Simulation summary

* cesium hexachloroplumbate(IV) (Fm-3m), hole transport: r²SCAN with spin–orbit coupling largest ratio of power factor to scattering time at room temperature 21 ×10¹⁰ W/(m K² s), largest ratio of power factor to scattering time at 600 K 31 ×10¹⁰ W/(m K² s), largest ratio of power factor to scattering time at 900 K 36 ×10¹⁰ W/(m K² s)
* Ba2Zr6BCl17 (I4/m), T = 600 K: r²SCAN+rVV10 κL,a 0.40 W/m-K, LTC along the b-axis 0.40 W/m-K, lattice thermal conductivity along the c axis 0.51 W/m-K